Computed values

| compound | system | theory | remark | out-of-plane electric field in the film (negative if it opposes the polarization) [MV/cm] |
|---|---|---|---|---|
| a shorted capacitor of polar (Pca21) ZrO2 (001) between N-ended MoN(0001) electrodes | 8 cation planes thick, NiAs-type MoN strained to fit the film, abrupt single-domain model, polarization counted from cubic fluorite | r²SCAN+rVV10 | not checked against measurements; the electrode is strained by up to 7.6%; an electrode reconstructed | 8.6 |
| a shorted capacitor of tetragonal (P4mm) KNbO3 (001) between Al(001) electrodes | 16 cation planes thick, ending in NbO2 below and KO above, fcc Al strained to fit the film, abrupt single-domain model, polarized away from the top interface | TASK on r²SCAN+rVV10 geometries | not checked against measurements; an electrode reconstructed; sensitive to the k-mesh; carriers spilled into the film in r2SCAN+rVV10, so barriers and fields reflect a pinned band edge, not the interface | -1.6 |
| a shorted capacitor of polar (Pca21) ZrO2 (001) between IrAl(110) electrodes | 8 cation planes thick, CsCl-type IrAl strained to fit the film, abrupt single-domain model, polarization counted from cubic fluorite | r²SCAN+rVV10 | not checked against measurements; sensitive to the k-mesh | 0.7 |
| a shorted capacitor of tetragonal (P4mm) KNbO3 (001) between TiC(001) electrodes | 17 cation planes thick, ending in KO, rock-salt TiC strained to fit the film, abrupt single-domain model | TASK on r²SCAN+rVV10 geometries | not checked against measurements; the electrode is strained by up to 8.1%; sensitive to the k-mesh; carriers spilled into the film in r2SCAN+rVV10, so barriers and fields reflect a pinned band edge, not the interface | -3.0 |